Computed values

CaHf3S6 [C2/m] by r²SCAN+rVV10 → ρ_calc 5.76 g/cm3, formation energy with respect to competing phases -1 meV per atom, E_coh per atom 6.01 eV per atom, density of states at the Fermi energy 0.33 per eV per atom
AlV4Se8 [F-43m] by r2SCAN → calculated minimum direct energy gap 0.31 eV
CuCdAl3Sb2Te3 [Imm2], temperature: 300 by r²SCAN+rVV10 → phonon thermal conductivity along the c axis at room temperature from r2SCAN Boltzmann transport calculations 2.23 W/mK
Mo4N2H [P-3m1] by r2SCAN → shear modulus of elasticity 151 GPa, elastic modulus (E) 392 GPa
SrMo4O8 [P-1], (02-1) surface by r2SCAN → work function Φ 3.51 eV
vanadium(II) fluoride [Pa-3], temperature: 300 by Boltzmann equation in r²SCAN → mode-averaged phonon linewidth normalized by frequency at room temperature with the r2SCAN meta-GGA 1.0 %, coherence fraction κC/(κP + κC) at room temperature from r2SCAN BTE calculations 2.50 %
Cs4BaSr3As4O12 [P3] by HSE06 → a-axis lattice thermal conductivity at room temperature (BTE, HSE06) 1.04 W/mK, κ_lat along the b axis at room temperature from the phonon Boltzmann equation in HSE06 1.04 W/mK, κL along c at room temperature (HSE06, phonon BTE) 0.43 W/mK, cutoff MFP giving half of the total lattice thermal conductivity at room temperature by the BTE with the HSE06 hybrid functional 19.8 nm, average lattice thermal conductivity without isotope scattering at room temperature from the Boltzmann transport equation using HSE06 0.84 W/mK, four-phonon scattering fraction for heat-carrying phonons at room temperature (BTE, HSE06) 12.6 %
boron monosulfide [P2/m] by optB86b-vdW → ρ_calc 2.48 g/cm3, formation energy with respect to competing phases 31 meV per atom